{"formula": "thallium niobate", "sg": "R-3, #148", "xc": "r2SCAN+U+rVV10", "electron effective mass [m₀]": 1.23}
{"formula": "silicon carbide", "sg": "P6_3/mmc, #194", "xc": "r2SCAN+rVV10", "heat of formation [eV/atom]": 0.24, "measured": "SiC (3C, F-43m): formation enthalpy -62.7 kJ/mol, or -0.325 eV/atom (298 K)"}
{"formula": "BBaHO3", "sg": "P2_1/c, #14", "xc": "r2SCAN", "magnetic moment per atom [μ_B/atom]": 0.00}
{"formula": "AuCsO", "sg": "Cmcm, #63", "xc": "r2SCAN+rVV10", "ρ_calc [g/cm³]": 6.58, "energy of cohesion [eV/atom]": 3.38, "measured": "AuCsO (tetragonal, KAgO type, I-4): density 7.26 g/cm³ (directly measured density)"}
{"formula": "AgNbS2", "sg": "P6_3/mmc, #194", "xc": "r2SCAN+rVV10", "maximum eigenvalue of the hole effective-mass tensor [m₀]": 2.45, "splitting between the top two valence bands at the VBM [eV]": 0.84, "smallest splitting between the lowest and next conduction bands near the conduction band minimum [eV]": 0.92, "minimum splitting between the top two valence bands near the VBM [eV]": 0.47, "mean effective mass m* of the heavier charge carrier [m₀]": 1.44, "contrast between electron and hole directions": 1.5}
{"formula": "La4PSe3", "sg": "Pm-3m, #221", "xc": "r2SCAN+rVV10", "magnetic moment per atom [μ_B/atom]": 0.00}
{"formula": "BrMoS", "sg": "F-43m, #216", "xc": "HSE06", "calculated VBM–CBM gap [eV]": 1.80}
{"formula": "potassium aluminate", "sg": "P4_12_12, #92", "case": "gap: HSE06, wavelength: 589, thickness: 500", "xc": "r2SCAN+rVV10 with independent particles and HSE06's gap", "variation of the optical absorption onset with polarisation [eV]": 0.12, "linear absorption coefficient at a wavelength of 589 nm [per μm]": 0.00, "high-frequency dielectric constant ε∞ in the independent-particle approximation": 2.51, "νd": 62.3}